Calculated properties

As measured, TiO2 (rutile, P42/mnm) has a highest zone-centre phonon of 826 cm⁻¹ (Raman-active B2g mode). When baddeleyite-type TiO₂ is calculated with PET-MAD-S 1.6 (machine-learned potential) (remark: without LO-TO splitting), the highest zone-center phonon frequency is 782 cm-1. When Nb₄CN (Cmmm) is calculated with DFT-HSE06, the lowest optical phonon at the zone centre (negative if imaginary) is -85.81 cm⁻¹. When GaAl4N2P3 (I-4m2) is calculated with DFT-PBEsol, the lowest optical phonon at the zone centre (negative if imaginary) is 87.37 cm⁻¹. We ran AM05 on Ti3RuCu4 (P4/mmm) and found that its calculated band gap is 0.00 eV. We ran LDA+U+SOC on Y₂PdAg (P4/mmm) (remark: doubtful) and found that its density of states within about 0.2 eV of the Fermi level is 0.713 states/eV per atom. When LiYS₂ (I4₁/amd) (-0.8% equibiaxial strain in (001)) is calculated with DFT-r2SCAN, the lattice constant a is 5.387 Å, the lattice constant c is 11.26 Å, the density is 3.252 g/cm³, the mean distance to the nearest neighbour is 2.695 Å, the shortest distance from Li to its first shell of neighbours is 2.695 Å and the longest distance from Li to its first shell of neighbours is 2.897 Å. We ran DFT-PBEsol on Sc3In2GaN6 (P3m1) (+1.12% shear strain between [1-100] and [0001]) (remark: without LO-TO splitting) and found that its highest zone-center phonon frequency is 663 cm-1. When Zn2GeTe4 (I-42m) (+0.75% uniaxial strain along [100]) is calculated with DFT-PBEsol (remark: without LO-TO splitting), the highest zone-center phonon frequency is 220 cm-1. When Ga₂AlAs₃ (C222) is calculated with DFT-r2SCAN, the formation energy is -0.51 eV/atom. When Mg₂Ge (P4/nmm) is calculated with LDA (VWN), the density of states within about 0.2 eV of the Fermi level is 0.284 states/eV per atom. We ran DFT-PBEsol on Tl₂TeCl₂Br₄ (I4/m) and found that its hole mass (harmonic mean over directions) is 2.435 m_e. We ran MACE-MPA-0 (machine-learned potential) on Zn4Sn2TeSe5 (C2/m) and found that its lowest optical phonon at the zone centre (negative if imaginary) is -47.09 cm⁻¹.